Computed values

At the r²SCAN level, CaSc2Mg (space group P4mm, tetragonal) shows a magnitude of the Mg quadrupole coupling constant of 0.665 MHz and a highest NQR transition frequency for Mg of 0.200 MHz.

At the r2SCAN shifted to the HSE06 gap level, AgScS2 (space group R-3m, rhombohedral) shows a real part of the refractive index at 589 nm with the electric field perpendicular to c of 2.60 and a refractive index n in the crystallographic c direction at λ = 589 nm of 2.74.

According to r2SCAN with spin–orbit coupling, Rb2Pb2AsP (space group P3m1, trigonal) has a valence-band spin splitting of 86 meV, a CB spin splitting of 210 meV and a conduction-band spin-splitting coefficient α of 2.2 eV Å.

At the r²SCAN level, Dy4Ir7Ge6 (space group Im-3m, cubic) shows a ΔEf of -0.96 eV per atom.

According to r2SCAN+U, CoMn4O8 (space group C2/m, monoclinic) has an electron occupation of the 3d subshell per cobalt atom of 7.2, a centroid of the occupied Co 3d PDOS (EF = 0) of -3.79 eV, an electron occupation of the 3d subshell per manganese atom of 4.9, a centroid of the occupied Mn 3d PDOS (EF = 0) of -5.07 eV, an electron occupation of the 2p subshell per oxygen atom of 5.0 and a centroid of the occupied O 2p PDOS (EF = 0) of -4.99 eV.

According to r²SCAN, CmB3O6 (space group C2/c, monoclinic) has an electron occupation of the 2p subshell per oxygen atom of 4.9 and an occupied O 2p band centre relative to the VBM of -3.67 eV.

According to r²SCAN, stronalsite (Na2SrAl4Si4O16) has a density of 2.91 g/cm3. When it is measured, the density is 2.943 g/cm³ (stronalsite, minor Ba present, X-ray cell).

At the r²SCAN level, ordered Hf0.5Ti0.5Nb3 (space group Cmmm, orthorhombic) shows a Hf 5d projected DOS at the Fermi level (states/eV per Hf atom) of 1.28, a Ti 3d projected DOS at the Fermi level (states/eV per Ti atom) of 1.74 and a Nb 4d projected DOS at the Fermi level (states/eV per Nb atom) of 1.21.